Computed values

KNa$_{2}$CdBiO [Cmcm] by r²SCAN+rVV10 -> E$_{form}$ -0.80 eV atom⁻¹
SrLa2NiTe5 [P21/m] by r2SCAN -> E$_{form}$ -1.42 eV atom⁻¹
GdInO$_{2}$ [C2/m] by r2SCAN -> E$_{form}$ -2.65 eV atom⁻¹
CoPdZrO$_{6}$ [P312] by r²SCAN+U -> E$_{form}$ -1.69 eV atom⁻¹
AlPO4 [P-43m] by r2SCAN -> E$_{form}$ -2.59 eV atom⁻¹ [measured: AlPO4 (phase not stated): formation enthalpy -1733.8 kJ/mol (single crystal, 298 K)]
ordered Ba$_{0.4}$Ca$_{0.6}$O [R$\bar{3}$m] by r2SCAN -> E$_{form}$ -2.94 eV atom⁻¹
Ga$_{3}$AlO$_{3}$ [C2/m] by r2SCAN -> E$_{form}$ -1.87 eV atom⁻¹
LaPd$_{6}$Si$_{3}$ [P$\bar{6}$m2] by r2SCAN -> E$_{form}$ -0.69 eV atom⁻¹